Computed values

According to LDA, PdS<sub>6</sub>Br<sub>2</sub> in P-1, #2 has a hole effective mass (harmonic mean over directions) of 1.208 mₑ.
According to PBEsol, VMn3 in Pm-3m (remark: without LO-TO splitting) has an ω<sub>max</sub>(Γ) of 375 cm-1.
According to HSE06, KRb5Ag2Br4 in C2/m (uniaxial strain ε = -2.25% along [100]) has a mean atomic volume of 43.8 A^3/atom.
At the LDA level, RuCoPtAl in F-43m, #216 shows a magnetization M of 0.39 Bohr magnetons per atom.